Crystal	Space group	System	Theory	Near-Fermi-level density of states (DOS, window half-width ≈ 0.4 eV) [states/eV per atom]	Degree of spin polarisation around EF [%]	net spin magnetization integrated over the cell [μB]	Largest atomic spin magnetic moment [μB]
NbCoAl	I4mm, No. 107	W at the Nb position, 1/9 substitution	HSE03	0.359	-9.17	14.9	1.712